SiH₄* + F* → SiH₃* + HF* on Si-terminated tetragonal WSi₂(112) at a precoverage of 16.9 F/nm² (in-plane cell area 1.24 nm²) was studied in rev-vdW-DF2 (remark: this method missed its lab check on clean surfaces' barriers; the surface itself rearranges; the layer rearranges into a higher form than its reference, and a lower one may exist; the layer has a lower arrangement that the search missed; may include a further rebuilding of the surface), where its reverse activation barrier from the separately adsorbed products equals 1.41 eV.

the reaction Ta(N(CH3)2)2* → Ta(N(CH3)2)* + N(CH3)2* on Al-terminated Al3Ta(110) precovered with 17.2 Al per nm² (in-plane cell area 1.4 nm²) was studied in r²SCAN+rVV10//rev-vdW-DF2 (remark: the same calculation in rev-vdW-DF2 missed its lab check on clean surfaces' barriers; the surface itself rearranges; an adsorbed state may be short-lived; a lower path, on which other bonds change too, may exist), where its reverse activation barrier from the separately adsorbed products equals 1.21 eV.